Simulation summary

| formula | space group | system | observed | theory | remark | result |
|---|---|---|---|---|---|---|
| AgC4N3 | Ima2, no. 46 | nanosheet, 1L | - | r2SCAN+D3(BJ) | - | hole effective mass mh* harmonically averaged over directions 1.160 m_0 |
| Sr2CoOsO6 | I4/m | neutral Co vacancy, 40-atom cell | - | r²SCAN | doubtful | spin polarisation near the Fermi level 27.15 %; net spin magnetic moment per cell 15.96 μB |
| KTlCl2 | Fm-3m | (110) surface, 10.6 Å film | - | HSE06 | - | ionization energy 6.34 eV |
| TaIr | Pmma, no. 51 | Nb_{Ir} center (site 1 of 2), site fraction 1/12 | - | LDA | - | electronic DOS in a window of about ±0.4 eV centered on the Fermi energy 0.793 states/eV per atom |
| HoIn3 | Pm-3m, no. 221 | (111) facet, d_slab = 5.3 Å | - | GGA-PBEsol | - | magnetic moment per atom 0.87 Bohr magnetons per atom |
| Zr3PdAu2Zn3 | P-62m, no. 189 | (10-10) facet, d_slab = 12.9 Å | - | r²SCAN | - | calculated E_gap 0.00 eV |
| Ni3B | I-4, no. 82 | - | Ni3B (orthorhombic, Pnma): formation enthalpy = -88.9 kJ/mol, or -0.23 eV/atom (298 K) | SOGGA | doubtful: it includes the strain energy of another functional's geometry | formation energy from the elements -0.29 eV/atom |
| Zr2Zn3 | Fdd2, no. 43 | (100) facet, d_slab = 9.3 Å | - | GGA-PBEsol | - | surface energy 1.87 J/m² |
| CsAc2F7 | Cmmm, no. 65 | (100) facet, d_slab = 7.8 Å | - | r2SCAN+SOC | doubtful: it includes the strain energy of another functional's geometry | surface energy 0.39 J/m² |
| Cs2NbCl4I2 | I4/mmm, no. 139 | (100) facet, d_slab = 7.7 Å | - | r2SCAN+SOC | - | calculated E_gap 0.00 eV |
| chalcopyrite CuBSe2 | I-42d | Te substituting for Cu, 1 in 10 | - | GGA-PBEsol | - | net spin magnetic moment per cell 1 μB; largest local magnetic moment (spin contribution) 0.259 μB |
| KLi6TaO6 | R-3m, no. 166 | Va_{Ta}^× center, 56-atom cell, chemical potentials of the pure elements | - | HSE06 | doubtful: it includes the strain energy of another functional's geometry | E_form 18.44 eV |